{"formula": "insertion reaction RhCl(CO)₂ + SiH₂ → Rh(SiH₂Cl)(CO)₂ in the gas phase", "xc": "PBE0-D3(BJ)//ωB97X-D3(BJ)", "remark": "the same calculation in ωB97M-V missed its lab check on transition metals' reaction enthalpies; the bond is only partly broken in the product", "reaction enthalpy at 298 K [kJ/mol]": -315.3}
{"formula": "the gas-phase oxidative addition Ru(chd)(CO)2 + H2 → RuH2(chd)(CO)2", "case": "chd: 1,3-cyclohexadiene", "xc": "PBE0-D3(BJ)//ωB97X-D3(BJ)", "remark": "the same calculation in ωB97M-V missed its lab check on transition metals' reaction enthalpies; a species has a lower, rearranged form; the path may end in a higher isomer of the product", "reaction enthalpy at 298 K [kJ/mol]": -51.7}
{"formula": "gas-phase reaction ZrI4 → ZrI3 + I", "xc": "RPBE//PBE0-D3(BJ)", "remark": "not checked against measurements", "reaction enthalpy at 298 K [kJ/mol]": 302.1}
{"formula": "gas-phase reaction ZnMe2 + HF → ZnMeF + CH4", "xc": "PBE0-D3(BJ)", "remark": "not checked against measurements", "reaction enthalpy at 298 K [kJ/mol]": -98.6, "reaction entropy at 298 K and 1 bar [J/(mol K)]": -13}